DFT results

## RbOCN (Ima2)
QSGW with the vertex results
quasiparticle band gap from QSGW including vertex corrections: 8.83 eV
minimum vertical gap Eg,dir at the vertex-corrected QSGW level: 8.91 eV

## Ca₂GeO₄ (Fd3̄m)
QSGW with the vertex results
quasiparticle band gap from QSGW including vertex corrections: 6.34 eV
minimum vertical gap Eg,dir at the vertex-corrected QSGW level: 6.34 eV

## LiSiB (F-43m)
QSGW with the vertex results
quasiparticle band gap from QSGW including vertex corrections: 0.87 eV
minimum vertical gap Eg,dir at the vertex-corrected QSGW level: 3.27 eV

## In₂SbP (I4̄2d)
QSGW with the vertex results
quasiparticle band gap from QSGW including vertex corrections: 0.71 eV
minimum vertical gap Eg,dir at the vertex-corrected QSGW level: 0.71 eV

## GaAl₃As₄ (P4̄3m)
QSGW with the vertex results
quasiparticle band gap from QSGW including vertex corrections: 2.22 eV
minimum vertical gap Eg,dir at the vertex-corrected QSGW level: 2.49 eV
expt.: Ga0.25Al0.75As (alloy, F-43m): band gap 2.0 eV (300 K, indirect, Schottky barrier photoresponse), smallest direct gap 2.42 eV (300 K, Schottky barrier photoresponse)

## Ba3P4 (Fdd2)
QSGW with the vertex results
quasiparticle band gap from QSGW including vertex corrections: 1.39 eV
minimum vertical gap Eg,dir at the vertex-corrected QSGW level: 1.39 eV

## SrZnSe₂ (P4̄m2)
QSGW with the vertex results
quasiparticle band gap from QSGW including vertex corrections: 2.78 eV
minimum vertical gap Eg,dir at the vertex-corrected QSGW level: 3.08 eV

## MoN₂ (P6̄m2)
QSGW with the vertex results
quasiparticle band gap from QSGW including vertex corrections: 1.23 eV
minimum vertical gap Eg,dir at the vertex-corrected QSGW level: 1.60 eV